First-principles data

compound; symmetry; case; functional; remark; result
cubic CaPt2Cd; Fm-3m; -; LDA (VWN); doubtful; average DOS within approximately ±0.2 eV of the Fermi level 0.425 states/eV per atom
orthorhombic AuVOSe; Pmm2; at the lattice parameters of AgVOSe; GGA-PBEsol; -; "average DOS within approximately ±0.2 eV of the Fermi level 0.491 states/eV per atom; average electron speed at the Fermi level 3.530 10⁵ m/s; spin polarisation in the vicinity of the Fermi level 18.56 %; maximum spin magnetic moment on a single atom 1.430 μB"